{"formula": "cubic BaSnO3", "sg": "Pm-3m", "case": "B substituting for Sn, 1 in 8", "xc": "r2SCAN+rVV10", "net spin moment of the cell [μB]": 1, "largest spin moment on one atom [μB]": 0.224}
{"formula": "SrMgGe(001) surface", "sg": "Pnma", "case": "16.9 Å film", "xc": "r2SCAN+D3(BJ)", "electron affinity [eV]": 2.0}
{"formula": "L12 Ni3Fe", "case": "Pt on the Ni site, 1 in 24", "xc": "GGA-PBEsol", "density of states within about 0.4 eV of the Fermi level [states/eV per atom]": 0.881, "spin polarisation near the Fermi level [%]": -59.51, "net spin moment of the cell [μB]": 37.63, "largest spin moment on one atom [μB]": 2.886}
{"formula": "zirconium monosulfide", "sg": "P4/nmm", "xc": "LDA", "remark": "doubtful: it includes the strain energy of another functional's geometry", "formation energy [eV per atom]": -1.8}
{"formula": "Tl2CdGeSe4(001) surface", "sg": "I-42m", "case": "16.7 Å film", "xc": "HSE", "electron affinity [eV]": 5.4}
{"formula": "Sr2Ni3", "sg": "P-3m1", "xc": "r2SCAN+rVV10", "remark": "doubtful: it includes the strain energy of another functional's geometry", "formation energy [eV per atom]": 0.0}
{"formula": "SrCuInS3", "sg": "Cmcm", "case": "Br on the S site (5-fold site), 1 in 18", "xc": "GGA-PBEsol", "substitution energy [eV]": 0.1}
{"formula": "La3Pt2NiIn3", "sg": "P-62m", "xc": "OFR2", "density of states within about 0.2 eV of the Fermi level [states/eV per atom]": 0.802}
{"formula": "ordered AlAs0.75Sb0.25", "sg": "I-42m", "case": "Bi on the Sb site, 1 in 4", "xc": "r2SCAN-L", "theoretical widest gap near the Fermi level [eV]": 1.323, "theoretical gap between filled and empty levels [eV]": 1.323}
{"formula": "V10Mo(100) surface", "sg": "C2/m", "case": "10.6 Å film", "xc": "r²SCAN", "mean distance to the nearest neighbour [Å]": 2.438, "distance between the film's outermost nuclei [Å]": 9.720, "shortest distance between two atoms [Å]": 2.267}
{"formula": "Y3NiZn2Al3", "sg": "P-62m", "case": "neutral missing Y atom, 27-atom cell, from the pure elements", "xc": "PET-OMat-S (machine-learned potential)", "formation energy [eV]": 3.0}
{"formula": "palladium silicide(100) surface", "sg": "P4/nmm", "case": "7.4 Å film", "xc": "TM", "work function [eV]": 4.5, "observed": "Pd2Si (P-62m): work function 5.1 eV (approximate mid-value of reported values)"}